Computed values

The (10-11) surface plane of Li2CaAg2As2 (R-3m, No. 166) (slab thickness = 3.7 Å) was studied in HSE06 (remark: doubtful: it includes the strain energy of another functional's geometry), where its surface energy σ equals 0.89 J m⁻².
The (010) surface plane of CaH2PbO2Br2 (Cm, No. 8) (slab thickness = 9.7 Å) was studied in PBEsol (remark: doubtful: the cell isn't fully relaxed), where its electron affinity equals 2.73 eV.
ScV3B8 (P6/mmm, No. 191) was studied in r2SCAN, where its DOS near EF (about ±0.4 eV) equals 0.295 states/eV per atom.
Within PBEsol, a Si-on-O substitution (5-fold site) in Sr2PbO4-type dicadmium stannate (on 1 of 16 sublattice sites) (remark: doubtful) is found to have a substitution energy E_sub of 6.35 eV.
A neutral Ag-site vacancy (next to 8 Ag and 4 Au) in Au2Ag7InSn2 (Amm2, No. 38) (36-atom simulation cell) was studied in HSE06 (remark: doubtful), where its DOS near EF (about ±0.4 eV) equals 0.265 states/eV per atom.
Within PET-MAD-S 1.6 (machine-learned potential), Ag5Se4 (I4/m) is found to have a K0 of 47 GPa.
The (10-11) surface plane of delta-Y4Zr3O12 (slab thickness = 9.6 Å) was studied in vdW-DF3-opt1, where its electron affinity equals 2.01 eV.
Within PBEsol, the (110) surface plane of Mg3La4Ge (P4/mmm, No. 123) (slab thickness = 8.3 Å) is found to have a WF of 3.29 eV.
The (100) surface plane of Ni2InSn2 (Pmmn, No. 59) (slab thickness = 8.8 Å) was studied in r2SCAN+rVV10, where its WF equals 4.51 eV.
Within HSE06, the (010) surface plane of ordered Cd0.75Zn0.25Se0.75Te0.25 (Cm, No. 8) (slab thickness = 10.7 Å) is found to have a mean nearest-neighbour (NN) spacing of 2.562 Å, a slab thickness d between the centres of the outermost atoms of 9.375 Å and a shortest interatomic distance d_min of 2.398 Å.
Within r2SCAN, the (100) surface plane of ordered Ga0.5Al0.5P (C2/m, No. 12) (slab thickness = 6.4 Å) is found to have an IP of 5.79 eV.
Within PBEsol, the (110) surface plane of TiTaW2 (F-43m, No. 216) (slab thickness = 6.7 Å) is found to have a DOS near EF (about ±0.2 eV) of 1.210 states/eV per atom.
Within r2SCAN, a Re-on-Mo substitution (site 2 of 3) in NbVMo6 (P4/mmm, No. 123) (on 1 of 24 sublattice sites) is found to have a substitution energy E_sub of -0.30 eV.
Nb substituting for W in WMn2Si (Fm-3m) (1 in 8) was studied in HSE06, where its substitution energy E_sub equals -0.20 eV.
Within PET-OMAD-S (machine-learned potential), the (11-20) surface of Ag2PdSn (P-6m2) (4.5 Å film) is found to have a surface energy σ of 0.84 J m⁻².
Within PBEsol, a neutral As-site vacancy (site 1 of 2) in Y4BiAs2Se (P2/m, No. 10) (32-atom cell, μi = μi(pure element)) is found to have a ΔEf of 3.84 eV.
Within r2SCAN, the (100) surface plane of Zn7Al (I4/mmm, No. 139) (slab thickness = 7.7 Å) is found to have a mean nearest-neighbour (NN) spacing of 2.704 Å, a slab thickness d between the centres of the outermost atoms of 6.165 Å and a shortest interatomic distance d_min of 2.672 Å.
Within WC, the (001) surface of rock-salt KBr (Fm-3m) (9.8 Å film) is found to have a surface energy σ of 0.10 J m⁻².
Within LDA, the (111) surface plane of Rh3Ga (Pm-3m, No. 221) (slab thickness = 10.9 Å) is found to have a WF of 5.23 eV.
A Zn-on-Cd substitution (site 2 of 3) in ScCd3InO6 (R3m, No. 160) (on 1 of 12 sublattice sites) was studied in r2SCAN, where its calculated widest band gap in the vicinity of the Fermi level equals 0.904 eV and its calculated energy of the lowest unoccupied state relative to the highest occupied state equals 0.904 eV.
Within HSE06, Li2RaGeTe4 (I-42m, No. 121) is found to have a mass density of 5.133 g/cm3, a mean nearest-neighbour (NN) spacing of 2.783 Å, an a-axis lattice constant of 7.616 Å, a unit-cell parameter c of 9.180 Å and a mean Te–neighbor distance (3 nearest neighbors) of 2.773 Å.
Cd substituting for In (site 1 of 3) in YSc2In3N6 (Pmm2) (1 in 6) was studied in PBEsol, where its calculated widest band gap in the vicinity of the Fermi level equals 1.134 eV and its calculated energy of the lowest unoccupied state relative to the highest occupied state equals 0.000 eV.
The (010) surface plane of BiAsS3 (Pnma, No. 62) (slab thickness = 5.7 Å) was studied in PBEsol, where its IP equals 5.60 eV.
Within HISS, the (11-20) surface of NiF3 (R-3) (12.0 Å film) is found to have an IP of 11.14 eV.
The (111) surface plane of CuSn2 (Fm-3m, No. 225) (slab thickness = 18.5 Å) was studied in LDA, where its WF equals 4.40 eV.
Within r2SCAN+rVV10, the (110) surface plane of Tl4ZrTe4 (C2/m, No. 12) (slab thickness = 8.1 Å) (remark: doubtful: it includes the strain energy of another functional's geometry) is found to have a surface energy σ of 0.44 J m⁻².
Zr2NbSi2 (P4/mbm, No. 127) was studied in r2SCAN, where its K0 equals 159 GPa.
Zr2Ag3PdSn2 (Pn-3m) was studied in rVV10 (remark: doubtful: it includes the strain energy of another functional's geometry), where its ZrPd2Sn–ZrAg2Sn mixing energy (Fm-3m endmembers as reference) equals -0.369 meV atom⁻¹.
Hf11WO3 (P1, No. 1) (large pair separation) was studied in PET-MAD-S 1.6 (machine-learned potential), where its pair interaction energy (negative = attractive) equals -0.029 eV.
Within PBEsol, NbV4Ru (Amm2, No. 38) is found to have a formation energy of -0.16 eV atom⁻¹.
B substituting for O (site 1 of 2) in SrNi4O8 (R-3m) (1 in 16) was studied in PBEsol (remark: doubtful), where its DOS near EF (about ±0.4 eV) equals 0.460 states/eV per atom, its spin polarisation of the electronic states near the Fermi level equals 46.24 %, its net μ_spin per cell equals 4.939 μ_B and its largest atomic spin magnetic moment equals 1.140 μ_B.
Within HSE06, the (101) surface plane of Hf3RhCo2 (P4/mmm, No. 123) (slab thickness = 11.9 Å) is found to have a magnetic moment per atom of 0.34 μ_B/atom.